DFT results

With HSE06 hybrid DFT, we obtain for AgCuRuO4 (#74) an ε∞ of 9.47, a refractive index (RI) of 3.08, a n_max − n_min of 0.649, a normal-incidence reflectance below the band gap of 0.260 and an electronic polarizability volume of 14.9 Å³ per formula unit.